Simulation summary

According to PBEsol ΔSCF on r2SCAN+rVV10 geometries, a C atom (bonded to 3 H and C; one of 4 alike) of intact adsorbed SiH2(NEt2)2 on hydroxylated monoclinic HfO2(-111), with 2.3 terminal OH and 2.3 bridging OH per nm² (coverage 0.57 per nm²) (remark: its lab check passed, but had no case like this) has a C 1s core ionization energy (relative to the vacuum level of the surface with no adsorbate, calibrated using one experimental peak) of 289.48 eV.

At the r2SCAN ΔSCF on r2SCAN+rVV10 geometries level, a C atom (in C10H10O3Sc; bonded to H, O and 2 C; one of 2 alike) of the adsorbed product of the step O-Sc(C5H5)2* + O3 → O-Sc(C5H5)(C5H5O3)* (earlier: ScCp3 binds at O-H and loses Cp as CpH) on low-cristobalite SiO2 (101) facet terminated by single silanols at 4.9/nm² (adsorbate coverage of 0.61 per nm²) (remark: its lab check passed, but had no case like this; the product may have lower forms) shows a C 1s core ionization energy (relative to the vacuum level of the surface with no adsorbate, calibrated using one experimental peak) of 291.67 eV.

At the r2SCAN ΔSCF on r2SCAN+rVV10 geometries level, a C atom (in CH3Al; bonded to 3 H and Al) of reacted AlMe3 (split into CH3Al (on N) and 2 × CH3 (on Si)) on clean (10-10) surface of β-Si3N4 (adsorbate coverage of 0.76 per nm²) (remark: its lab check passed, but had no case like this; other products may be lower) shows a C 1s core ionization energy (relative to the vacuum level of the surface with no adsorbate, calibrated using one experimental peak) of 289.77 eV.

At the r2SCAN ΔSCF on r2SCAN+rVV10 geometries level, a C atom (in a molecule with no bond to the surface; bonded to 3 H and C; one of 12 alike) of intact adsorbed Hf(OtBu)4 on hydroxylated α-Al2O3 (0001) facet with bridge-bonded OH at a surface concentration of 15.3/nm² (adsorbate coverage of 0.73 per nm²) (remark: its lab check passed, but had no case like this) shows a C 1s core ionization energy (relative to the vacuum level of the surface with no adsorbate, calibrated using one experimental peak) of 289.22 eV.